First-principles data

- O interstitial near the amorphous Al2O3/bixbyite In2O3(001) interface, 5.0 Å into the amorphous Al2O3 from interface 1, bonded to 2 Al + 1 O at charge 0, bonded to 3 Al at charge -2: r²SCAN (remark: one site in one model; a metastable level in HSE06; its depth differs with its charge; the same calculation in HSE06 missed its lab check) thermodynamic charge transition level ε(0/-1) above the valence-band maximum of bixbyite In2O3 1.51 eV, thermodynamic charge transition level ε(-1/-2) above the valence-band maximum of bixbyite In2O3 1.16 eV